First-principles data

Q: What does r²SCAN+U give for orthorhombic CrVO4 (at T = 300 K)?
A: The 100 × F_cubic/F_harmonic at classical thermal displacements is 14, the % of heat-carrying phonon scattering from 4ph processes is 3 and the 100 × κ_C/(κ_P + κ_C) is 1.